crystal	space group	system	theory	remark	result
a single Pt adatom on W(100)	-	-	DFT-PBEsol	the same calculation in r2SCAN+rVV10 missed its lab check on metal adatoms	Eb of the adatom relative to the free atom (negative = bound) -7.582 eV
amorphous mixed oxide of indium, gallium and zinc in the atomic proportions 1:1:2	-	O atom (bonded to 2 In and 1 Ga at 1.81 to 2.12 Å), defect-free quenched configuration #8	r2SCAN with semicore states	such values missed their lab check; a learned potential made the glass	C_Q (e²qQ/h) of ¹⁷O 4.96 MHz
(0001) surface of β-Si3N4 with NH2 and NH coverages of 6.0 and 6.0 nm⁻²	-	C atom (in C4H13N2Si; bonded to 3 H and C; one of 2 alike) of the adsorbed product of the step N-SiH2(NEt2)* + NH2 → N-SiH(NH2)(NEt2)* + H (earlier: SiH2(NEt2)2 binds at N-H and loses NEt2 as HNEt2), θ = 0.67 nm⁻²	PBEsol ΔSCF on r2SCAN+rVV10 geometries	not checked against measurements; the product may have lower forms	C 1s CLS referenced to C bonded to 3 H and C in the free SiH2(NEt2)2 molecule -0.99 eV
hafnium silicide (HfSi2)	Cmcm, orthorhombic	C49 structure with c < a < b, stretched along [100], all other stresses fully relaxed	DFT-r2SCAN	past the first instability in r2SCAN	dilatation at 12.5% applied strain in tension 5.5 %; dilatation at 15% applied strain in tension 6.6 %; dilatation at 17.5% applied strain in tension 7.4 %; dilatation at 20% applied strain in tension 8.0 %; dilatation at 22.5% applied strain in tension 8.2 %; dilatation at 23.8% applied strain in tension 8.0 %